tetragonal Hf3Zr2C2N3(110) (I4mm, no. 107), film 9.1 angstroms in thickness by SOGGA (remark: doubtful: it includes the strain energy of another functional's geometry) -> surface energy 1.81 J m-2
tetragonal Ti2MoFe(110) (P4/mmm, no. 123), film 8.5 angstroms in thickness by DFT (PBEsol) -> surface energy 2.63 J m-2
tetragonal CrSnO4(100) (I-4m2, no. 119), film 5.7 angstroms in thickness by DFT (PBEsol) -> surface energy 0.77 J m-2
trigonal ordered Hf1.5Zr0.5BiAs(11-20) (P3m1, no. 156), film 5.9 angstroms in thickness by WC (remark: doubtful: it includes the strain energy of another functional's geometry) -> surface energy 1.53 J m-2
monoclinic Pb3SnSSe3(010) (Cm, no. 8), film 10.6 angstroms in thickness by PET-OMat-S (machine-learned potential) -> surface energy 0.33 J m-2
Ni8N (Fm-3m), (111) surface, 16.4 Å film by r2SCAN+rVV10 -> surface energy 2.45 J m-2
tetragonal Ir3Ge(101) (I4/mcm, no. 140), film 4.4 angstroms in thickness by r2SCAN meta-GGA -> surface energy 2.01 J m-2
rhombohedral TiCuAl2(11-20) (R-3m, no. 166), film 7.1 angstroms in thickness by DFT (PBEsol) -> surface energy 1.43 J m-2